When CsAlSO [Imma] is calculated with r2SCAN meta-GGA (remark: doubtful: it includes the strain energy of another functional's geometry), the formation energy referenced to the Fd-3m phases of CsAlO2 and CsAlS2 is -67.17 meV atom⁻¹.